First-principles data

Task: estimate the scalar-relativistic LDA result for a neutral Cl atom interacting with a neutral Tc atom in vacuum (lowest-energy state found, zero impact parameter, as a function of c.m. collision energy) (remark: not checked against measurements).
Answer: apsis of the collision at 1000 eV 0.549 Å and apsis of the collision at 3000 eV 0.3761 Å

Q: What does DFT (LDA) give for P42/nmc tetragonal Hf0.5Zr0.5O2 containing 9.38% aluminum and 9.38% phosphorus on the metal sites (cell and ions relaxed to zero stress, single Hf13Zr13Al3P3O64 SQS cell) (remark: the same calculation in r2SCAN+rVV10 missed its lab check; the tetragonal cell is distorted, and is tetragonal only on average)?
A: The E − E_mono is -85.1 meV per formula unit.

Task: estimate the rev-vdW-DF2//r²SCAN+rVV10 result for tBuNH2 adsorbed on hydroxylated anatase TiO2(001), with 4.7 terminal OH per nm² (molecularly adsorbed at 0.78 per nm²) (remark: not checked against measurements; the real surface's reconstruction is left out; at best metastable, as a reacted form is lower in r2SCAN+rVV10).
Answer: adsorption energy (negative if bound) -1.01 eV

Task: estimate the r²SCAN+rVV10 result for perovskite BiAlO3 (stress-free, space group R3c, pseudocubic axes a ≤ b ≤ c) (remark: not checked against measurements; the cell is polar, so this may be a frozen ferroelectric's response).
Answer: ionic polarisation using formal charges 53.8 μC cm⁻²

Q: What does LDA on r²SCAN+rVV10 geometries give for a substrate-free ZrO2 film with a thickness of 4 cation layers, cut parallel to the (100) plane of the polar Pca21 crystal (polar axis [001], no adsorbates) (remark: not checked against measurements; it may have no barrier to the lower form; only metastable)?
A: The surface energy (mean of both faces) is 2.04 J/m2, the relative energy ΔE referenced to monoclinic P21/c bulk is 857.7 meV per cation and the unsigned vacuum potential jump ΔV_vac between opposite faces is 0.31 eV.

Q: What does r²SCAN+rVV10 give for a C atom (bonded to H, N and C; one of 2 alike) of intact adsorbed pyridine on α-cristobalite SiO2(101) with 4.9 F per nm² (coverage 0.61 per nm²)?
A: The C-H bond distance is 1.08 Å, the C-N bond distance is 1.34 Å, the carbon–carbon bond length is 1.38 Å and the height above the topmost non-hydrogen atom of the adsorbate-free surface is 1.1 Å.

Q: What does r²SCAN-D4//ωB97X-D3(BJ) give for the gas-phase dissociative electron attachment e⁻ + MoCl(CO)3 → Mo(CO)3 + Cl⁻ (remark: not checked against measurements)?
A: The thermochemical onset at 0 K is 0.09 eV.

Task: estimate the ωB97M-V/SMD//B3LYP-D4 result for the aqueous reaction Si(OH)F2-OH + H3O⁺ (acid hydrolysis of the Si-O bond) (extra explicit waters: 3, etchant: 1 M, mechanism: associative) (remark: this method missed its lab check; probably too high, as the hydronium must stay beside the bond).
Answer: gas-phase electronic contribution to the activation free energy at 25 °C -7.2 kJ mol⁻¹, solvation part of ΔG_act (continuum model, T = 25 °C) -8.0 kJ mol⁻¹, zero-point correction to the Gibbs free energy barrier at 25 °C 15.8 kJ mol⁻¹, thermal enthalpy component of the free energy barrier at 25 °C -5.3 kJ mol⁻¹ and −TΔS‡ at 25 °C 62.8 kJ mol⁻¹

Task: estimate the r²SCAN molecular dynamics result for the recoil ejection of As from the surface of pristine GaAs(110) (kick 25° from the outward normal at a random open azimuth to the As atom, which has 3 As-Ga bonds to the surface and is outermost, 1.35 nm² cell at 0 K, one trajectory after a recoil of 9.215 eV).
Answer: potential energy change at 12.41 fs 0.89 eV, potential energy change at 24.53 fs 2.31 eV, potential energy change at 38.1 fs 3.63 eV, potential energy change at 56 fs 4.40 eV, potential energy change at 75.51 fs 4.79 eV and potential energy change at 96.64 fs 5.12 eV

Task: estimate the PBE0-D3(BJ) result for gaseous Ir(Me-amd)(CO)2 (Me-amd: N,N'-dimethylacetamidinate).
Answer: shortest Ir-N distance from center to ligand 2.069 Å, r_max(Ir–N) between the central atom and its ligands 2.072 Å, central Ir to ligand C bond distance 1.841 Å, IAO partial charge of the central Ir atom 0.49 e and Bader charge of the central Ir atom 0.75 e

Q: What does LAK on r²SCAN geometries give for an In atom (with a share of the trapped electrons; neighbours O at 2.14, 2.16, 2.18, 2.33 and 2.41 Å; nearest metal In at 2.97 Å; 2.78 Å from the defect) at interstitial H (charge -1; as a hydroxyl; nearest metals Zn at 2.5 Å, In at 2.8 Å, Ga at 2.9 Å, In at 2.9 Å and Ga at 3.5 Å) in low-density amorphous InGaZnO4 (4.75 g/cm³) (remark: such values missed their lab check, which had only other elements; a learned potential made the glass; it may ionize in a larger cell; metals trap two of the electrons, and in HSE06 such forms are almost never as stable as charge +1; includes a lasting rearrangement of the glass)?
A: The ¹¹⁵In C_Q is 221 MHz and the η (EFG) is 0.25.

Task: estimate the r²SCAN ΔSCF on HSE06 geometries result for an O atom (bonded to 2 Hf at 2.13 to 2.22 Å and 2 Zr at 2.20 to 2.26 Å; 4.9 Å from the defect's centre; 2.4 Å into the orthorhombic Hf0.5Zr0.5O2 from the interface) at an O vacancy (charge 0; 2.1 Å into the amorphous SiO2 from the interface) in a stack of orthorhombic Hf0.5Zr0.5O2(100) on amorphous SiO2 (remark: atoms' shifts narrowly missed their lab check; one small model of the interface; the alloy is an ordered stand-in).
Answer: core-level O 1s binding-energy shift (relative to the mean line inside the orthorhombic Hf0.5Zr0.5O2 without the defect) 0.25 eV

Q: What does HSE06-D3(BJ)//r²SCAN+rVV10 give for bis(ethylcyclopentadienyl)ruthenium adsorbed on a full inhibitor layer of butanethiol (bound by BuSH + OH* → C4H9S* + H2O; 3.1 per nm²) on a-Ta2O5 slab with 4.7 surface OH per nm² (slab cell with a surface area of 1.27 nm²) (remark: not checked against measurements; one patch of a glass that a learned potential made; the slab has a lower form)?
A: The adsorption energy of the intact molecule, negative when bound is -0.87 eV.

Task: estimate the PBEsol ΔSCF on r²SCAN+rVV10 geometries result for a surface Mo atom (bonded to O and 10 Mo, and to C of the adsorbate; 1.1 Å below the adsorbate-free surface's top heavy atom) beside intact adsorbed butanal on Mo(110) with one threefold-site O atom per two top-layer Mo atoms (2×1 periodicity) (coverage 0.89 × 10¹⁴ cm⁻²) (remark: its lab check passed, but had no case like this).
Answer: E_B(Mo 3d5/2) (E_F = 0, calibrated to one experimental line) 228.10 eV and Mo 3d5/2 relative binding energy (substrate line set to zero) 0.21 eV

Task: estimate the ωB97X-D3(BJ) result for gaseous Se(SH) (name: (sulfanyl)selenium).
Answer: ZPE 0.252 eV

Task: estimate the PBEsol ΔSCF on r²SCAN geometries result for a P_{Si} center in β-silicon nitride (P63/m) (charge -1, atom: P with 3 N at 1.72 to 1.77 Å, part of the defect) (remark: such values missed their lab check, which had only other elements).
Answer: P 2p core-level binding energy shift relative to substitutional P on the Si site in charge state +1 -3.20 eV

Q: What does DFT-r2SCAN give for a V_O defect in the vicinity of the interface between HfO2/SiO2 and Si0.5Ge0.5(001) coherently strained to Si (0.1 Å into the amorphous SiO2 from interface 1, the upper (001) face of Si0.5Ge0.5 against SiO2, at a site bonded to 2 Si, Fermi level at the VBM of Si0.5Ge0.5, against O2 molecules) (remark: one site in one model; not checked against measurements)?
A: The defect formation energy in charge state 0 is 4.65 eV and the defect formation energy in charge state -1 is 7.07 eV.

Q: What does DFT-r2SCAN give for a Pt_{i} center in silicon (net charge 0 e) (remark: such values missed their lab check; one k-point can split like atoms by about 0.3 eV; the frozen core may make Si's shifts 10 to 20% too large)?
A: The average change in silicon 2p binding energy from its perfect-crystal value for 6 atoms 2.4 Å from the defect center (initial-state approximation) is 0.18 eV, the Si 2p BE(defective) − BE(pristine), initial state only, 2-atom mean for the lower-valued of 2 kinds of site at 3.5 Å from the defect centre is -0.03 eV, the Si 2p BE(defective) − BE(pristine), initial state only, 2-atom mean for the higher-valued of 2 kinds of site at 3.5 Å from the defect centre is 0.07 eV, the average change in silicon 2p binding energy from its perfect-crystal value for 4 atoms 3.6 Å from the defect center (initial-state approximation) is -0.03 eV and the initial-state Si 2p core-level binding energy shift relative to the pristine crystal for an atom 4.5 Å from the defect center is 0.05 eV.

Task: estimate the r²SCAN+rVV10 result for the Al(111)/w-Al0.67Sc0.33N(0001)/Al(111) capacitor in short circuit (8 cation planes thick, ordered alloy with zigzag chains of the rarer cation, fcc Al strained to fit the film, abrupt single-domain model, with 1/3 N added for each outermost cation at its top interface, polarized toward the top interface, planes counted from the interface that the polarization points away from) (remark: not checked against measurements; an electrode reconstructed).
Answer: local cation–anion polar displacement normal to the interface at cation plane 1 0.49 Å, local cation–anion polar displacement normal to the interface at cation plane 2 0.51 Å, local cation–anion polar displacement normal to the interface at cation plane 3 0.51 Å, local cation–anion polar displacement normal to the interface at cation plane 4 0.51 Å, local cation–anion polar displacement normal to the interface at cation plane 5 0.50 Å and local cation–anion polar displacement normal to the interface at cation plane 6 0.50 Å

Task: estimate the PBE0-D3(BJ)/SMD//B3LYP-D4 result for the aqueous cleavage of the Si-C bond of Si(OH)F2-CH3 (a cluster model of a low-k organosilicate) by HF (3 further explicit waters, etchant at 1 mol/L, associative path) (remark: this method missed its lab check).
Answer: Gibbs free energy of activation ΔG‡ at 25 °C for the greatest climb from the reactants or any previously reached minimum 145.3 kJ mol⁻¹ and log10 of the Eyring rate constant per bond (s⁻¹) at 25 °C and 1 M etchant -12.7

Task: estimate the DFT-r2SCAN result for an O atom (bonded to 1 Ga and 2 Zn; 2.49 Å from the defect) at interstitial H (charge -1; as H on metal; nearest metals Ga at 1.7 Å, Zn at 1.8 Å, Zn at 2.7 Å, Ga at 3.0 Å and Ga at 3.1 Å) in amorphous In-Ga-Zn-O (In:Ga:Zn = 2:2:1) (remark: not checked against measurements; a learned potential made the glass; usually not the lowest form at this charge; without the cell's charged background, about 0.2 eV higher per unit of positive charge; with the core hole its sign may differ).
Answer: initial-state oxygen 1s core-electron binding energy minus its mean value in the film without defects -0.57 eV and change in the atom's initial-state O 1s binding energy on introducing the defect 0.00 eV

Q: What does a collision-limit estimate on PBE0-D3(BJ) give for the gas-phase reaction ScCl2(OtBu) → ScCl2 + OtBu (remark: not checked against measurements)?
A: The log10 k_∞ (s⁻¹), upper bound, 200 °C is -34.7, the log10 k_∞ (s⁻¹), upper bound, 300 °C is -25.4 and the log10 k_∞ (s⁻¹), upper bound, 400 °C is -18.9.

Task: estimate the DFT (LDA) result for a monolayer of SnTe isostructural with SnS (strained by -2% along zigzag and clamped along armchair, atoms relaxed from a polar structure) (remark: not checked against measurements; it has no polar well).
Answer: VBM energy with the top-side vacuum level set to zero -3.884 eV and E_C − E_vac,top -3.609 eV

Task: estimate the PBEsol + Landauer transport result for B segregated at the fcc Rh Σ5 (310)[001] symmetric tilt GB (interstitial solute, N/A = 4.38 nm⁻²) (remark: the same calculation in r2SCAN missed its lab check on pure metals' clean boundaries; may not be converged).
Answer: solute-induced increase in specific grain boundary resistance 0.016 fΩ m², resistance-area product 0.559 fΩ m², average electron reflection coefficient 56.8 % and Landauer G/A 1.016 ×10¹⁵ S/m²

Q: What does DFT-r2SCAN give for a H_{i} center in orthorhombic titanium disilicide (Fddd) (H absorbed from H2 gas into its preferred site, coordinated to 2 Si and 2 Ti) (remark: not checked against measurements)?
A: The dissolution energy neglecting zero-point vibrations is 0.54 eV and the zero-point-corrected energy of solution ΔE_sol is 0.61 eV.

Q: What does PBE0-D3(BJ)//ωB97X-D3(BJ) give for gaseous LaF2 (name: lanthanum difluoride)?
A: The vertical IP is 5.87 eV and the adiabatic ionization potential is 5.68 eV.

Q: What does DFT-r2SCAN give for Tc on Ga's site in wurtzite GaN (P63mc) (in its lowest form at each charge) (remark: not checked against measurements)?
A: The relaxation volume in charge state +2 with the Fermi level at the valence band maximum is 5.3 Å3, the V_rel (q = +2, E_F = CBM) is 16.7 Å3, the slope of defect formation energy vs. (001) biaxial tensile strain, charge state +2, Fermi level at VBM is -177 meV/% and the formation energy change per unit tensile strain under [100] uniaxial stress, q = +2, E_F at the valence band maximum is -60 meV/%.

Task: estimate the r²SCAN+rVV10 result for adsorbed Ag cluster of size n = 2 on Cu(100) (lowest-energy 2D structure, lying flat).
Answer: shortest Ag-Ag bond length in the cluster 2.75 Å, shortest bond length to surface Cu 2.57 Å, sum of the Bader charges of the cluster atoms -0.13 e, total Hirshfeld spin moment of the cluster 0.0 μB and metal–support adhesion energy of the whole cluster, with the free cluster held in its adsorbed shape (positive if bound) 4.25 eV

Task: estimate the r²SCAN ΔSCF result for an O atom (of a hydroxyl; neighbours In at 2.12 Å (which has 6 O), Zn at 2.15 Å (5 O), In at 2.34 Å (6 O); H at 1.005 Å; 1.0 Å from the defect) at interstitial H (charge +1; as a hydroxyl; nearest metals In at 2.5 Å, In at 2.7 Å, In at 2.8 Å, Zn at 2.8 Å and In at 2.9 Å) in amorphous In-Ga-Zn-O (In:Ga:Zn = 2:1:2) (remark: a learned potential made the glass; includes a lasting rearrangement of the glass; without the cell's charged background, about 0.2 eV higher per unit of positive charge).
Answer: O 1s core-level binding energy shift relative to the O average in the defect-free film 0.97 eV

Q: What does ωB97M-V//ωB97X-D3(BJ) give for the gas-phase dissociation HfCl4(py) → HfCl4 + pyridine (py: pyridine) (remark: not checked against measurements)?
A: The bond dissociation energy at 0 K is 1.02 eV.

Q: What does r²SCAN+rVV10 give for a substrate-free HfO2 film with a thickness of 4 cation layers, cut parallel to the (011) plane of the polar Pca21 crystal (polar axis [001], coverage of 3 H2O per 37 Å² on each face, with 1 H⁺ per 37 Å² shifted from the positive face to the negative face) (remark: not checked against measurements; some molecules are loosely bound and turn easily; sensitive to the arrangement of H; the k-mesh can miss a band edge)?
A: The ionization energy (IE) of the surface toward which the polarization points is 6.54 eV, the ionisation potential at the negatively polarised face is 6.68 eV, the E_vac − E_CBM at the positive polar face is 1.54 eV, the electron affinity (negative polarization face) is 1.68 eV and the theoretical bandgap (counting any surface states) is 5.00 eV.

Q: What does rev-vdW-DF2 on r²SCAN+rVV10 geometries give for one HF molecule in organosilicate glass (SiCOH) with one methyl group to each Si (modelled as Si22C22O33H66) (at one cell's bottleneck, centred 1.89 Å from the nearest atom of the undisturbed glass, closest contact H to H 2.02 Å) (remark: not checked against measurements; the glass is a bond-switching model; a lower path may be missing; the top is approximate, as no saddle converged)?
A: The permeation barrier (highest point on the lowest-barrier path through the glass, relative to the free gas) is -0.10 eV and the diffusion energy barrier ΔE_diff (top of the easiest pathway through the glass, with the lowest-energy site as zero) is 0.42 eV.